DFT results

Compound, Space group, System, Theory, Work function [eV], experiment
Sn6Mn6Zr, No. 191, (0001) surface, r²SCAN, 4.59, -
YMoB3, P21/m, (012) surface, r²SCAN, 3.48, -
antiperovskite TlY3C, -, (310) surface, r²SCAN, 2.92, -
Ru2Al3, P-3m1, (01-12) surface, r²SCAN, 4.60, -
Ca3Ni4Si4, Immm, "(107) surface, no spin", r²SCAN, 3.74, -
Hf8ON2, No. 12, (100) surface, r²SCAN, 3.47, -
GaLa3O, No. 221, (310) surface, r2SCAN+rVV10, 2.85, -
Nb3In2Se4S2, No. 187, (0001) surface, r2SCAN+rVV10, 5.74, -
Al3Sc7, No. 65, (110) surface, r²SCAN, 3.23, -
InPt2, No. 141, (114) surface, r²SCAN, 4.68, -
GaPt2Mg2, No. 71, (103) surface, r²SCAN, 4.11, -
L12 niobium trialuminide, -, (111) surface, r2SCAN+rVV10, 4.54, NbAl3 (I4/mmm): work function 3.42 eV